Calculated properties

When thermal ALD of TiSi2 on Si-terminated C54-TiSi2(111) from Ti(CH3)Cl3, then SiH4, then H2 (doses: 10 Pa for 2 s then 100 Pa for 10 s then 100 Pa for 10 s, with 5 s purges) is calculated with a mean-field microkinetic model on r²SCAN+rVV10//rev-vdW-DF2 (worse than guessing on published processes) (remark: this model missed its lab check; the model has no sink for the precursor's carbon, so any that stays limits growth; saturation is unsure, as dense layers rebuild the surface; no growth of TiSi2, with solid SiC favoured; that may be false, as this functional puts deposition too far uphill), the net Si growth per cycle (100 °C) is 0.0063 atoms/nm².